Cl6Pb2Sn [P-62m]; r2SCAN+rVV10; cell volume per atom: 25 A^3/atom